Simulation summary

monoclinic TiVGe2Si2 (space group #5), (100) facet, 4.2 Å thick by LDA (remark: doubtful: it includes the strain energy of another functional's geometry) → surface energy γ 1.70 J/m²
monoclinic ordered Sc0.75In0.25N (space group #11), (010) facet, 8.1 Å thick by PET-OMat-S (machine-learned potential) → surface energy γ 2.29 J/m²
rock-salt AgCl, (001) facet, 8.4 Å thick by PBE+D3 (remark: doubtful: it includes the strain energy of another functional's geometry) → surface energy γ 0.37 J/m²
rhombohedral ordered AlAs0.25Sb0.75 (space group #160), (11-20) facet, 6.4 Å thick by PET-OMAD-S (machine-learned potential) → surface energy γ 0.63 J/m²